DFT results

Formula & Theory & Work of separation [J m-2] & Shortest film–substrate distance [Å] & Interfacial dipole energy [eV] \\
\hline
Si(100) with a KF(100) overlayer & r²SCAN+rVV10 & 0.520 & 2.11 & -4.28 \\